[r²SCAN] tetragonal PtCo₃Al₄ (space group P4/mmm, #123): electronic density of states near the Fermi level (within about 0.2 eV) = 0.287 states/eV per atom
[rev-vdW-DF2] monoclinic TiPtSe₄ (space group P2/m, #10), same cell size and shape as TiPtS₄: electronic density of states near the Fermi level (within about 0.2 eV) = 0.317 states/eV per atom
[r2SCAN+rVV10] trigonal NbSnS₃Se (space group P3m1, #156): electronic density of states near the Fermi level (within about 0.2 eV) = 0.375 states/eV per atom
[HSEsol] trigonal Mg₃Pd₄Hg₂ (space group P3̄m1, #164): electronic density of states near the Fermi level (within about 0.2 eV) = 0.285 states/eV per atom
[HSE] orthorhombic Zr₂NbCo₂ (space group Immm, #71): electronic density of states near the Fermi level (within about 0.2 eV) = 0.599 states/eV per atom, polycrystalline shear modulus in the Voigt-Reuss-Hill approximation = 45.37 GPa, Young's modulus E in the Hill approximation = 124.6 GPa, Poisson's ratio (Hill) = 0.373, v_L (polycrystal) = 5.345 km/s, speed of sound (shear waves, polycrystal) = 2.404 km/s
[GGA-PBEsol] tetragonal HfTi₄MoSi₄ (space group P4/m, #83), +1.2% [110] uniaxial strain: electronic density of states near the Fermi level (within about 0.2 eV) = 0.459 states/eV per atom, E_strained − E_unstrained = 1.761 meV atom⁻¹, longitudinal stress in uniaxial tension (+) or compression (−) = 3.232 GPa
[HSE] V6CrFe (space group Cmmm), at 5 GPa: electronic density of states near the Fermi level (within about 0.2 eV) = 0.736 states/eV per atom
[rev-vdW-DF2] tetragonal LuHgSn₂ (space group P4/nmm, #129), same cell size and shape as LuGaSn₂ (remark: doubtful): electronic density of states near the Fermi level (within about 0.2 eV) = 0.405 states/eV per atom
[r2SCAN+rVV10] hexagonal PtMo₂Se₂Te₄ (space group P6̄m2, #187): electronic density of states near the Fermi level (within about 0.2 eV) = 0.358 states/eV per atom
[optB88-vdW] Au2CuSn (space group Fm-3m), at 4 GPa: electronic density of states near the Fermi level (within about 0.2 eV) = 0.263 states/eV per atom, mean Fermi speed = 8.992 10⁵ m/s
[HSE] orthorhombic In₂AgSb (space group Amm2, #38) (remark: doubtful): electronic density of states near the Fermi level (within about 0.2 eV) = 0.200 states/eV per atom
[r²SCAN] rhombohedral MgLa₂TaO₆ (space group R3̄, #148), -2% (112̄0) biaxial strain: electronic density of states near the Fermi level (within about 0.2 eV) = 0.379 states/eV per atom, E_strained − E_unstrained = 9.813 meV atom⁻¹, mean in-plane normal stress in the tension-positive convention = -6.335 GPa